Sn2Bi2S5 in P-3m1, #164
functional: vdW-DF-cx
V/N: 24.9 Å^3/atom

Ge2Te3 in P-31m
functional: r²SCAN+rVV10
area-normalized exfoliation energy: 22.2 meV Å⁻²
non-dispersion part of the exfoliation energy: 6.55 meV Å⁻²

PtY2Ge in P2_1/m, #11, N in an interstitial position
functional: DFT (r2SCAN)
N binding energy (one added atom): 0.84 eV
ΔV on adding one N atom: 9.6 Å^3
N-induced change in net cell magnetic moment (one atom added): 0.00 μ_B

AlAu2Pd6 in C2/m, #12
functional: DFT (r2SCAN)
formation enthalpy: -0.34 eV atom⁻¹

CrCu2S4 in P-42m, #111, neutral vacancy on the S sublattice, under sulfur-rich conditions
functional: r²SCAN+rVV10
formation enthalpy: 2.39 eV

V4Nb4Ba7NaO24 in Cm, #8
functional: hybrid DFT (HSE06)
computed E_gap: 1.96 eV

MoGa7Ag8O16 in R-3m, #166
functional: hybrid DFT (HSE06)
computed E_gap: 0.69 eV

CuV12Ge3 in Pmmm, #47
functional: DFT (r2SCAN)
shear modulus: 82 GPa
Young's modulus (Y): 209 GPa